{"formula": "WTe2 (tungsten ditelluride)", "case": "atomically thin sheet", "xc": "r2SCAN", "electron affinity (EA) [eV]": 3.74}